{"formula": "Ca2NiRuGe2", "sg": "P-4m2", "xc": "DFT-r2SCAN", "hyperbolic spectral bandwidth Δ(ħω) [eV]": 0.00, "interband ε_2 averaged over 800–2500 nm": 23}
{"formula": "orthorhombic intermetallic Sr2IrPtAl4", "sg": "Amm2", "xc": "DFT-r2SCAN", "hyperbolic spectral bandwidth Δ(ħω) [eV]": 0.00, "interband ε_2 averaged over 800–2500 nm": 29}
{"formula": "tetragonal intermetallic WRh3Zn2", "sg": "P4/mmm", "xc": "DFT-r2SCAN", "hyperbolic spectral bandwidth Δ(ħω) [eV]": 0.00, "interband ε_2 averaged over 800–2500 nm": 35}
{"formula": "rhombohedral intermetallic Ca2PdGa", "sg": "R3m", "xc": "r2SCAN+rVV10", "hyperbolic spectral bandwidth Δ(ħω) [eV]": 0.00, "interband ε_2 averaged over 800–2500 nm": 23}
{"formula": "monoclinic intermetallic CaAgAu", "sg": "C2/m", "xc": "DFT-r2SCAN", "hyperbolic spectral bandwidth Δ(ħω) [eV]": 0.00, "interband ε_2 averaged over 800–2500 nm": 23}
{"formula": "orthorhombic palladium arsenide Pd2As", "sg": "Cmc2_1", "xc": "DFT-r2SCAN", "hyperbolic spectral bandwidth Δ(ħω) [eV]": 0.00, "interband ε_2 averaged over 800–2500 nm": 49}
{"formula": "Pd15Cu4Ag", "sg": "P4/mmm", "xc": "DFT-r2SCAN", "hyperbolic spectral bandwidth Δ(ħω) [eV]": 0.00, "interband ε_2 averaged over 800–2500 nm": 35}
{"formula": "orthorhombic intermetallic Ba2AuGa3", "sg": "Fmmm", "xc": "DFT-r2SCAN", "hyperbolic spectral bandwidth Δ(ħω) [eV]": 0.00, "interband ε_2 averaged over 800–2500 nm": 26}
{"formula": "monoclinic intermetallic Ba2Ag2Al", "sg": "C2/c", "xc": "DFT-r2SCAN", "hyperbolic spectral bandwidth Δ(ħω) [eV]": 0.00, "interband ε_2 averaged over 800–2500 nm": 37}
{"formula": "tetragonal intermetallic VNiRh2", "sg": "P4/mmm", "xc": "DFT-r2SCAN", "hyperbolic spectral bandwidth Δ(ħω) [eV]": 0.00, "interband ε_2 averaged over 800–2500 nm": 64}
{"formula": "monoclinic platinum gallium silicide Pt8GaSi2", "sg": "C2/m", "xc": "DFT-r2SCAN", "hyperbolic spectral bandwidth Δ(ħω) [eV]": 0.00, "interband ε_2 averaged over 800–2500 nm": 30}
{"formula": "monoclinic hafnium titanium tantalum nitride Hf2Ti3TaN6", "sg": "C2/m", "xc": "DFT-r2SCAN", "hyperbolic spectral bandwidth Δ(ħω) [eV]": 0.00, "interband ε_2 averaged over 800–2500 nm": 24}
{"formula": "Mg2Pd3Si", "sg": "Cmmm", "xc": "DFT-r2SCAN", "hyperbolic spectral bandwidth Δ(ħω) [eV]": 0.00, "interband ε_2 averaged over 800–2500 nm": 25}
{"formula": "monoclinic La4AuSeS2", "sg": "P2/m", "xc": "r2SCAN+rVV10", "hyperbolic spectral bandwidth Δ(ħω) [eV]": 0.00, "interband ε_2 averaged over 800–2500 nm": 26}
{"formula": "monoclinic intermetallic MgAgAl3", "sg": "P2_1/m", "xc": "DFT-r2SCAN", "hyperbolic spectral bandwidth Δ(ħω) [eV]": 0.00, "interband ε_2 averaged over 800–2500 nm": 72}
{"formula": "monoclinic intermetallic TiW", "sg": "P2_1/m", "xc": "DFT-r2SCAN", "hyperbolic spectral bandwidth Δ(ħω) [eV]": 0.00, "interband ε_2 averaged over 800–2500 nm": 52}
{"formula": "orthorhombic intermetallic Y2PtAu3", "sg": "Pmm2", "xc": "DFT-r2SCAN", "hyperbolic spectral bandwidth Δ(ħω) [eV]": 0.00, "interband ε_2 averaged over 800–2500 nm": 29}
{"formula": "hexagonal molybdenum gallium tin carbide Mo4GaSnC2", "sg": "P-6m2", "xc": "DFT-r2SCAN", "hyperbolic spectral bandwidth Δ(ħω) [eV]": 0.00, "interband ε_2 averaged over 800–2500 nm": 37}
{"formula": "tetragonal intermetallic MgNiPdZn", "sg": "I-4m2", "xc": "DFT-r2SCAN", "hyperbolic spectral bandwidth Δ(ħω) [eV]": 0.00, "interband ε_2 averaged over 800–2500 nm": 23}
{"formula": "trigonal Ti8Au2C3N3", "sg": "P-3m1", "xc": "DFT-r2SCAN", "hyperbolic spectral bandwidth Δ(ħω) [eV]": 0.00, "interband ε_2 averaged over 800–2500 nm": 54}
{"formula": "rhombohedral intermetallic Sc2Ru3Ga", "sg": "R-3m", "xc": "DFT-r2SCAN", "hyperbolic spectral bandwidth Δ(ħω) [eV]": 0.00, "interband ε_2 averaged over 800–2500 nm": 55}
{"formula": "hexagonal intermetallic Sr2CaAu6", "sg": "P6/mmm", "xc": "DFT-r2SCAN", "hyperbolic spectral bandwidth Δ(ħω) [eV]": 0.19, "interband ε_2 averaged over 800–2500 nm": 7.5}
{"formula": "orthorhombic lanthanum tin oxide La3SnO", "sg": "Cmmm", "xc": "r2SCAN+rVV10", "hyperbolic spectral bandwidth Δ(ħω) [eV]": 0.00, "interband ε_2 averaged over 800–2500 nm": 33}
{"formula": "tetragonal intermetallic Sc5Rh4Ga", "sg": "P4/mmm", "xc": "DFT-r2SCAN", "hyperbolic spectral bandwidth Δ(ħω) [eV]": 0.00, "interband ε_2 averaged over 800–2500 nm": 45}